Simulation summary

crystal	symmetry	system	functional	remark	energy of substitution [eV]
Mg₆ZnAl	P-6m2	mercury at the aluminum position (Hg_Al), 1 in 6	GGA-PBEsol	-	-0.85
Pb₂GeBr₆	P-31m	tin at the lead position (Sn_Pb), 1 in 6	r²SCAN	doubtful: it includes the strain energy of another functional's geometry	0.78